Computed values

| Formula | Symmetry | Case | Theory | Remark | Result |
|---|---|---|---|---|---|
| RuTaTe₄ | #10 | - | rev-vdW-DF2 | - | N(E) within ~0.2 eV of EF 0.458 states/eV per atom |
| TiVGe₂Si₂ | #22 | - | DFT-LDA | - | N(E) within ~0.2 eV of EF 0.369 states/eV per atom |
| GdNi₅ | #191 | -3% uniaxial deformation along [11-20] | LDA+U | - | N(E) within ~0.2 eV of EF 1.126 states/eV per atom; electron spin polarization in an energy window around EF 15.67 %; maximum site-projected spin moment 6.934 μ_B |
| Cr₃TaCN₃ | #156 | - | DFT (PBEsol) | - | N(E) within ~0.2 eV of EF 0.411 states/eV per atom |
| BAlPSb | Pmm2 | - | PBE+D3 | - | N(E) within ~0.2 eV of EF 0.276 states/eV per atom; average Fermi velocity 6.039 10⁵ m/s |
| HfPdSe₄ | #10 | - | LAK | doubtful | N(E) within ~0.2 eV of EF 0.077 states/eV per atom |
| CaNiGeH | #129 | biaxially strained by -1% in the (100) plane | DFT (PBEsol) | - | N(E) within ~0.2 eV of EF 0.357 states/eV per atom; strain energy per atom 1.341 meV/atom; half-trace of the in-plane stress tensor (compression negative) -1.290 GPa |
| AuIn₄ | #68 | - | DFT-LDA | - | N(E) within ~0.2 eV of EF 0.365 states/eV per atom |
| Ba₂LaNbO₆ | #123 | 7.5 GPa | r2SCAN meta-GGA | - | N(E) within ~0.2 eV of EF 0.182 states/eV per atom |
| NbSnSe₂Te₂ | #10 | biaxially strained by -4.5% in the (001) plane | DFT-LDA | - | N(E) within ~0.2 eV of EF 0.429 states/eV per atom |
| ZrMoN₂ | #164 | -1% uniaxial deformation along [0001] | DFT (PBE) | - | N(E) within ~0.2 eV of EF 0.331 states/eV per atom |
| Ti₂CO | #166 | at the lattice parameters of Hf₂CO | DFT (PBEsol) | - | N(E) within ~0.2 eV of EF 0.519 states/eV per atom; average Fermi velocity 3.129 10⁵ m/s |